{"formula": "IrSn₂", "sg": "Fm3̄m", "case": "at 1 gigapascals", "xc": "PW91", "lowest zone-center optical phonon frequency (negative if imaginary) [1/cm]": 143.2}